[DFT (r2SCAN)] Sr2Pd3Cu (No. 166): shear modulus = 33.1 GPa, elastic modulus (E) = 87.7 GPa, Poisson's ratio σ = 0.33, D_calc = 7.82 g/cc, B = 83.7 GPa, universal anisotropy index A^U = 0.30
[DFT (r2SCAN)] Hf2Rh3Al (No. 164): first-neighbor distance r(Rh–Al) = 2.59 Å, first-neighbor distance r(Hf–Rh) = 2.68 Å
[DFT (r2SCAN)] WIr2 (Pnma): second-order elastic constant C11 = 614 GPa, second-order elastic constant C12 = 234 GPa, second-order elastic constant C13 = 230 GPa, second-order elastic constant C22 = 720 GPa, second-order elastic constant C23 = 220 GPa, second-order elastic constant C33 = 630 GPa
[DFT (r2SCAN)] MgIr4ZnGa2 (P4/mmm): CIELAB lightness = 72, redness (a*) = 0.00, b* value = -2, chroma C* = 2